With harmonic transition-state theory on RPBE//rev-vdW-DF2, we obtain for the reaction AlH2* → AlH* + H* on Al/Cu-terminated θ-CuAl2(101) a lg(k_fwd/s⁻¹) at 200 °C of 10.9, a lg(k_fwd/s⁻¹) at 300 °C of 11.3, a lg(k_fwd/s⁻¹) at 400 °C of 11.6 and a log10 of the reverse reaction rate per site in s⁻¹ at unit coverages and 300 °C of 9.2.
With harmonic transition-state theory on r2SCAN+rVV10//rev-vdW-DF2, we obtain for the reaction Ru(tmm)(CO)3* → Ru(CH2C(CH)CH2)(CO)3* + H* on Ru(10-15) precovered with 8.9 CO per nm² (1.69 nm² cell, tmm: trimethylenemethane) (remark: the same calculation in rev-vdW-DF2 missed its lab check on clean surfaces' barriers; an adsorbed state may be short-lived; may be too fast, as any rise to the separated fragments isn't counted) a lg(k_fwd/s⁻¹) at 200 °C of 2.5, a lg(k_fwd/s⁻¹) at 300 °C of 4.3 and a lg(k_fwd/s⁻¹) at 400 °C of 5.7.
Calculations on the reaction AlH2(hfac)* → AlH(hfac)* + H* on Al/Cu-terminated η2-CuAl(001) (axes b < c < a) (hfac: hexafluoroacetylacetonate) with harmonic transition-state theory on rev-vdW-DF2 (remark: this method missed its lab check on barriers) yield a lg(k_fwd/s⁻¹) at 200 °C of 7.3, a lg(k_fwd/s⁻¹) at 300 °C of 8.4, a lg(k_fwd/s⁻¹) at 400 °C of 9.1, a log10 of the reverse reaction rate per site in s⁻¹ at unit coverages and 300 °C of 8.6 and a common logarithm of the reaction probability per molecule striking the surface from the gas at 300 °C of 0.0.
Calculations on SiH3Cl* dissociation to SiH3* and Cl* on the Ni/Si-terminated NiSi(111) surface at a preadsorbed CO coverage of 8.6 nm⁻² (in-plane cell area 1.16 nm²) with harmonic transition-state theory on rev-vdW-DF2 (remark: this method missed its lab check on clean surfaces' barriers; the surface itself rearranges; the barrier may be too high, as the path starts above the reactants' lowest state; the layer rearranges into a higher form than its reference, and a lower one may exist) yield a lg(k_fwd/s⁻¹) at 200 °C of -10.1, a lg(k_fwd/s⁻¹) at 300 °C of -6.3 and a lg(k_fwd/s⁻¹) at 400 °C of -3.7.
Calculations on the elementary step NH3* → NH2* + H* on (CH3)3CN-covered Mo(321) with 3.0 preadsorbed (CH3)3CN per nm² (in-plane cell area 1.67 nm²) with harmonic transition-state theory on optB88-vdW//rev-vdW-DF2 (remark: the same calculation in rev-vdW-DF2 missed its lab check on clean surfaces' barriers; the layer rearranges into a lower form than its reference; the layer has a lower arrangement that the search missed; counts from the reactant's rearranged layer; the top may be too high, as its layer is in a higher form than the reactant's; the search may have missed a lower arrangement of the layer) yield a lg(k_fwd/s⁻¹) at 200 °C of 5.9, a lg(k_fwd/s⁻¹) at 300 °C of 7.1 and a lg(k_fwd/s⁻¹) at 400 °C of 7.9.
With harmonic transition-state theory on rev-vdW-DF2, we obtain for the reaction Rh(C2H4)2(acac)* → Rh(CH3C(O)CHC(CH2)O)(C2H4)2* + H* on Rh(211) precovered with 5.6 CH3 per nm² (1.78 nm² cell, acac: acetylacetonate) (remark: this method missed its lab check on clean surfaces' barriers; may be too fast, as any rise to the separated fragments isn't counted) a lg(k_fwd/s⁻¹) at 200 °C of 7.0, a lg(k_fwd/s⁻¹) at 300 °C of 7.9, a lg(k_fwd/s⁻¹) at 400 °C of 8.6 and a common logarithm of the reaction probability per surface collision from the gas phase at 300 °C, layer blocking not included of -4.4.
With harmonic transition-state theory on RPBE//rev-vdW-DF2, we obtain for the reaction Si2H6* → 2 SiH3* on Si-terminated PtSi(011) (axes b < a < c) precovered with 3.8 CH2CHCH2 per nm² (in-plane cell area 1.58 nm²) (remark: the barrier may be too high, as the path starts above the reactants' lowest state; the reactant is unbound in this method, so this means little) a lg(k_fwd/s⁻¹) at 200 °C of -6.9, a lg(k_fwd/s⁻¹) at 300 °C of -3.7 and a lg(k_fwd/s⁻¹) at 400 °C of -1.6.
Calculations on the reaction AlH(CH2CHCH2)* → AlH* + CH2CHCH2* on Al-terminated Ni2Al3(10-11) with harmonic transition-state theory on r2SCAN+rVV10//rev-vdW-DF2 (remark: the same calculation in rev-vdW-DF2 missed its lab check on barriers; the saddle has no imaginary mode on a rigid slab; the barrier may be too low, as DFT didn't follow the whole path; the barrier may be far too high, as the path may not begin at the reactant's lowest pose) yield a lg(k_fwd/s⁻¹) at 200 °C of 4.5, a lg(k_fwd/s⁻¹) at 300 °C of 6.2, a lg(k_fwd/s⁻¹) at 400 °C of 7.3 and a log10 of the reverse reaction rate per site in s⁻¹ at unit coverages and 300 °C of 3.6.
With harmonic transition-state theory on rev-vdW-DF2, we obtain for the reaction HCOOH* → HCOO* + H* on Ir(111) precovered with 3.9 CO per nm² (1.03 nm² cell) (remark: this method missed its lab check on clean surfaces' barriers) a lg(k_fwd/s⁻¹) at 200 °C of 9.6, a lg(k_fwd/s⁻¹) at 300 °C of 10.2, a lg(k_fwd/s⁻¹) at 400 °C of 10.6 and a log10 of the reverse reaction rate per site in s⁻¹ at unit coverages and 300 °C of 6.3.
Calculations on the reaction Al(Me-amd)(CH3)* → Al(Me-amd)* + CH3* on Al-terminated NiAl(100) (Me-amd: N,N'-dimethylacetamidinate) with harmonic transition-state theory on r2SCAN+rVV10//rev-vdW-DF2 (remark: the same calculation in rev-vdW-DF2 missed its lab check on barriers; the barrier may be too low, as DFT didn't follow the whole path) yield a lg(k_fwd/s⁻¹) at 200 °C of 1.2, a lg(k_fwd/s⁻¹) at 300 °C of 3.1, a lg(k_fwd/s⁻¹) at 400 °C of 4.5 and a log10 of the reverse reaction rate per site in s⁻¹ at unit coverages and 300 °C of 2.8.
Calculations on Zr(CH3)Cl3_ads + H_ads → ZrCl3_ads + CH4_ads on the Al-terminated D023-ZrAl3(110) surface with harmonic transition-state theory on rev-vdW-DF2 (remark: this method missed its lab check on barriers) yield a log10 of the forward reaction rate per site in s⁻¹ at unit coverages and 200 °C of 3.0, a log10 of the forward reaction rate per site in s⁻¹ at unit coverages and 300 °C of 4.8, a log10 of the forward reaction rate per site in s⁻¹ at unit coverages and 400 °C of 6.1 and a log10 of the reverse reaction rate per site in s⁻¹ at unit coverages and 300 °C of 5.3.
Calculations on the reaction Ti(CH3CH(CH3)O)2* → Ti(CH3CH(CH3)O)(CH3C(CH3)O)* + H* on Si/Ti-terminated C54-TiSi2(131) (axes a < b < c) with harmonic transition-state theory on rev-vdW-DF2 (remark: this method missed its lab check on barriers; the barrier may be too low, as DFT didn't follow the whole path) yield a lg(k_fwd/s⁻¹) at 200 °C of 4.1, a lg(k_fwd/s⁻¹) at 300 °C of 5.6, a lg(k_fwd/s⁻¹) at 400 °C of 6.6 and a log10 of the reverse reaction rate per site in s⁻¹ at unit coverages and 300 °C of 8.3.
With harmonic transition-state theory on optB88-vdW//rev-vdW-DF2, we obtain for Hf(NH3)Cl4* → Hf(NH3)Cl3* + Cl* on Hf/N-terminated HfN(100) (remark: the same calculation in rev-vdW-DF2 missed its lab check on barriers) a lg(k_fwd/s⁻¹) at 200 °C of 3.0, a lg(k_fwd/s⁻¹) at 300 °C of 4.6, a lg(k_fwd/s⁻¹) at 400 °C of 5.8 and a log10 of the reverse reaction rate per site in s⁻¹ at unit coverages and 300 °C of 9.7.
With harmonic transition-state theory on optB88-vdW//rev-vdW-DF2, we obtain for decomposition of SiHCl3* to SiHCl2* + Cl* on Ru/Si-terminated RuSi(110) in the CsCl structure type, preloaded with 12.3 O/nm² (in-plane cell area 0.97 nm²) (remark: the same calculation in rev-vdW-DF2 missed its lab check on clean surfaces' barriers; the surface itself rearranges; the layer rearranges into a lower form than its reference; the layer has a lower arrangement that the search missed; the barrier may be too high, as the path starts above the reactants' lowest state; counts from the reactant's rearranged layer; the top may be too high, as its layer is in a higher form than the reactant's; the search may have missed a lower arrangement of the layer; may include a further rebuilding of the surface) a lg(k_fwd/s⁻¹) at 200 °C of -20.0, a lg(k_fwd/s⁻¹) at 300 °C of -14.4 and a lg(k_fwd/s⁻¹) at 400 °C of -10.5.
With harmonic transition-state theory on RPBE//rev-vdW-DF2, we obtain for the reaction Al(N(CH3)2)3* → Al(N(CH3)2)2* + N(CH3)2* on Al-terminated RuAl(100) precovered with 22.3 Ru per nm² (1.61 nm² cell) (remark: the program warned about an electronic state; the search may have missed a lower arrangement of the layer; may be too fast, as any rise to the separated fragments isn't counted) a lg(k_fwd/s⁻¹) at 200 °C of 6.8, a lg(k_fwd/s⁻¹) at 300 °C of 7.9, a lg(k_fwd/s⁻¹) at 400 °C of 8.7 and a common logarithm of the reaction probability per molecule striking the surface from the gas at 300 °C of 0.0.
Calculations on the reaction Si2Cl6* → SiCl2SiCl3* + Cl* on Co/Si-terminated CoSi(100) precovered with 20.5 Co per nm² (1.17 nm² cell) with harmonic transition-state theory on optB88-vdW//rev-vdW-DF2 (remark: the same calculation in rev-vdW-DF2 missed its lab check on clean surfaces' barriers; it may split as it lands; may be too fast, as any rise to the separated fragments isn't counted; further bonds break past the saddle) yield a lg(k_fwd/s⁻¹) at 200 °C of 10.8, a lg(k_fwd/s⁻¹) at 300 °C of 11.1 and a lg(k_fwd/s⁻¹) at 400 °C of 11.3.
Calculations on *MoO2 → *MoO + *O on Mo5Si3(110) (Si-terminated) with harmonic transition-state theory on optB88-vdW//rev-vdW-DF2 (remark: the same calculation in rev-vdW-DF2 missed its lab check on barriers; the saddle has no imaginary mode on a rigid slab) yield a lg(k_fwd/s⁻¹) at 200 °C of 9.2, a lg(k_fwd/s⁻¹) at 300 °C of 9.8, a lg(k_fwd/s⁻¹) at 400 °C of 10.2 and a log10 of the reverse reaction rate per site in s⁻¹ at unit coverages and 300 °C of 8.2.
Calculations on the reaction Sc(N(CH3)2)2* + H* → Sc(N(CH3)2)* + HN(CH3)2* on Sc/Si-terminated ScSi(010) (axes c < a < b) with harmonic transition-state theory on optB88-vdW//rev-vdW-DF2 (remark: the same calculation in rev-vdW-DF2 missed its lab check on barriers; the saddle is only one stage's, and another may be higher; a lower minimum lies just before the saddle; DFT didn't follow the whole path) yield a log10 of the forward reaction rate per site in s⁻¹ at unit coverages and 200 °C of -3.7, a log10 of the forward reaction rate per site in s⁻¹ at unit coverages and 300 °C of -0.5 and a log10 of the forward reaction rate per site in s⁻¹ at unit coverages and 400 °C of 1.8.
Calculations on the reaction chd* → cyclo[CH2CHCHCHCHCH]* + H* on Si/Ti-terminated Ti5Si3(0001) (chd: 1,3-cyclohexadiene) with harmonic transition-state theory on optB88-vdW//rev-vdW-DF2 (remark: the same calculation in rev-vdW-DF2 missed its lab check on barriers; the program warned about an electronic state) yield a lg(k_fwd/s⁻¹) at 200 °C of 6.9, a lg(k_fwd/s⁻¹) at 300 °C of 8.1, a lg(k_fwd/s⁻¹) at 400 °C of 9.0, a log10 of the reverse reaction rate per site in s⁻¹ at unit coverages and 300 °C of -1.3 and a common logarithm of the reaction probability per molecule striking the surface from the gas at 300 °C of 0.0.
With harmonic transition-state theory on rev-vdW-DF2, we obtain for the reaction Mo(cyclo[CCHCHCHCH])(Cp)* → Mo(Cp)* + cyclo[CCHCHCHCH]* on Mo/Si-terminated tetragonal MoSi2(110) (remark: this method missed its lab check on barriers; an adsorbate's ring lies on the surface, and has nearly left its metal; the saddle has no imaginary mode on a rigid slab) a lg(k_fwd/s⁻¹) at 200 °C of 5.1, a lg(k_fwd/s⁻¹) at 300 °C of 6.4 and a lg(k_fwd/s⁻¹) at 400 °C of 7.4.
Calculations on the reaction Hf(CH3)2Cp2* + H* → Hf(CH3)2(Cp)* + CpH* on Si-terminated HfSi(210) (axes b < c < a) with harmonic transition-state theory on rev-vdW-DF2 (remark: this method missed its lab check on barriers; only an estimate, as no saddle converged) yield a log10 of the forward reaction rate per site in s⁻¹ at unit coverages and 200 °C of 3.5, a log10 of the forward reaction rate per site in s⁻¹ at unit coverages and 300 °C of 5.1, a log10 of the forward reaction rate per site in s⁻¹ at unit coverages and 400 °C of 6.2 and a log10 of the reverse reaction rate per site in s⁻¹ at unit coverages and 300 °C of 1.7.
Calculations on *H2O2 + *Cl → *OOH + *HCl on Co(0001) with harmonic transition-state theory on r2SCAN+rVV10//rev-vdW-DF2 (remark: the same calculation in rev-vdW-DF2 missed its lab check on barriers; only an estimate, as no saddle converged; a reactant or product has no intact minimum) yield a log10 of the forward reaction rate per site in s⁻¹ at unit coverages and 200 °C of 0.6, a log10 of the forward reaction rate per site in s⁻¹ at unit coverages and 300 °C of 2.8 and a log10 of the forward reaction rate per site in s⁻¹ at unit coverages and 400 °C of 4.3.
Calculations on the reaction SiH3N(CH3)2* → SiH2N(CH3)2* + H* on Ni-terminated δ-Ni2Si(100) (axes b < a < c) precovered with 2.9 PF3 per nm² (1.05 nm² cell) with harmonic transition-state theory on r2SCAN+rVV10//rev-vdW-DF2 (remark: the same calculation in rev-vdW-DF2 missed its lab check on clean surfaces' barriers; the layer rearranges into a higher form than its reference, and a lower one may exist; an adsorbed state may be short-lived; it may split as it lands; may be too fast, as any rise to the separated fragments isn't counted) yield a lg(k_fwd/s⁻¹) at 200 °C of 13.0, a lg(k_fwd/s⁻¹) at 300 °C of 13.1 and a lg(k_fwd/s⁻¹) at 400 °C of 13.1.
Calculations on WOF4(ads) → WOF3(ads) + F(ads) on tetragonal WSi2(112) (Si termination, F precoverage 14.5 nm⁻²) (in-plane cell area 1.24 nm²) with harmonic transition-state theory on RPBE//rev-vdW-DF2 (remark: the surface itself rearranges; the layer has a lower arrangement that the search missed; the layer rearranges into a higher form than its reference, and a lower one may exist; may include a further rebuilding of the surface; may be too fast, as any rise to the separated fragments isn't counted; the reactant is unbound in this method, so this means little) yield a lg(k_fwd/s⁻¹) at 200 °C of -16.8, a lg(k_fwd/s⁻¹) at 300 °C of -11.8 and a lg(k_fwd/s⁻¹) at 400 °C of -8.3.
Calculations on the decomposition of adsorbed Co(CO)4 to adsorbed Co(CO)3 and CO over Al/Co-terminated CoAl(110) with 17.6 preadsorbed cobalt atoms per square nanometer (in-plane cell area 0.91 nm²) with harmonic transition-state theory on r2SCAN+rVV10//rev-vdW-DF2 (remark: the same calculation in rev-vdW-DF2 missed its lab check on clean surfaces' barriers; the energy of spin polarization is rev-vdW-DF2's; an adsorbed state may be short-lived; it may split as it lands; the slab's lower magnetic state isn't used; may be too fast, as any rise to the separated fragments isn't counted; may be off by tenths of an eV, from the treatment of spin) yield a lg(k_fwd/s⁻¹) at 200 °C of 11.2, a lg(k_fwd/s⁻¹) at 300 °C of 11.5 and a lg(k_fwd/s⁻¹) at 400 °C of 11.8.